We ran DFT (r2SCAN) on rock salt ZrN and found that its formation energy from the elements is -1.94 eV per atom. Experimentally, ZrN (Fm-3m) has a formation enthalpy of -365.5 kJ/mol, or -1.894 eV/atom (B1).

We ran DFT (r2SCAN) on the zirconium tantalum germanide ZrTa2Ge3 (P21/c, no. 14) and found that its formation energy from the elements is -0.50 eV per atom.

We ran DFT (r2SCAN) on TiAg5Hg intermetallic (P2/m, no. 10) and found that its formation energy from the elements is -0.03 eV per atom.

We ran DFT (r2SCAN) on V3Ti5Sr7KN16 (P4mm, no. 99) and found that its formation energy from the elements is -1.44 eV per atom.

When the palladium telluride PdTe4 (Pmna, no. 53) is calculated with r²SCAN+rVV10, the formation energy from the elements is -0.14 eV per atom.

When the yttrium scandium zirconium oxide YScZrO5 (P21/c, no. 14) is calculated with DFT (r2SCAN), the formation energy from the elements is -3.81 eV per atom.

When the calcium tin sulfide Ca2SnS4 (Fdd2, no. 43) is calculated with r²SCAN+rVV10, the formation energy from the elements is -1.39 eV per atom.

We ran r²SCAN+rVV10 on the rubidium chromium sulfide Rb2CrS2 (Immm, no. 71) and found that its formation energy from the elements is -1.17 eV per atom.

When the titanium tantalum fluoride TiTaF7 (Cm, no. 8) is calculated with r²SCAN+U+rVV10, the formation energy from the elements is -3.40 eV per atom.

When InFeNiZnO5 (P3m1, no. 156) is calculated with r²SCAN+U, the formation energy from the elements is -1.58 eV per atom.

When the gallium niobium molybdenum oxide GaNbMoO7 (Cm, no. 8) (no spin) is calculated with r²SCAN+rVV10, the formation energy from the elements is -2.32 eV per atom.

We ran r²SCAN+rVV10 on ScNiZn3Bi4 intermetallic (P63/mmc, no. 194) and found that its formation energy from the elements is -0.06 eV per atom.

When RuRhAs2 (Pmn21) is calculated with DFT-PBEsol, the formation energy from the elements is -0.43 eV per atom.

When the zinc aluminum nitride ZnAlN (Pm, no. 6) is calculated with DFT (r2SCAN), the formation energy from the elements is -1.04 eV per atom.

We ran DFT (r2SCAN) on the tantalum manganese carbide Ta7MnC8 (Fm-3m, no. 225) and found that its formation energy from the elements is -0.55 eV per atom.

We ran DFT (r2SCAN) on Mg2NbN3 (C2/c) and found that its formation energy from the elements is -1.24 eV per atom.